First-principles data

crystal & case & theory & remark & Al 2p ΔBE (initial-state part, ref. mean BE inside Al$_{0.25}$Ga$_{0.75}$N without the defect) [eV] & final-state contribution to the Al 2p binding-energy shift relative to the mean line inside defect-free Al$_{0.25}$Ga$_{0.75}$N [eV] \\
\hline
Si$_{3}$N$_{4}$/Al$_{0.25}$Ga$_{0.75}$N (polar faces) & Al atom (bonded to 3 N at 1.89 to 1.95 Å; 1.8 Å from the defect's centre; 5.8 Å into the Al0.25Ga0.75N from the interface at the metal face (0001) of Al0.25Ga0.75N) at an N vacancy (charge 0; spin moment 1 μB; 5.8 Å into the Al0.25Ga0.75N from the interface at the N face (000-1) of Al0.25Ga0.75N) in a stack & PBEsol ΔSCF on HSE06 geometries & atoms' shifts narrowly missed their lab check; one small model of the interface; the frozen core made Al's shifts 12% off in test molecules & 0.48 & -0.48 \\